Computed values

PBEsol predicts that BaMgPd2Al2 (space group P-3m1) (remark: without LO-TO splitting) has a maximum zone-center phonon frequency (no LO-TO splitting) of 311 cm⁻¹.
PBEsol gives ordered Cd0.5Hg0.5S (space group P-4m2) a wavenumber of the lowest-lying optical phonon at the Brillouin zone centre (negative if imaginary) of 24.77 cm⁻¹.
PET-MAD-S 1.6 (machine-learned potential) predicts that Al4Se3S2 (space group C2/m) (remark: without LO-TO splitting) has a maximum zone-center phonon frequency (no LO-TO splitting) of 372 cm⁻¹.
BLYP+SOC gives Ti3MoGa2 (space group P4/mmm) (remark: doubtful: it includes the strain energy of another functional's geometry) a formation enthalpy of -0.30 eV per atom.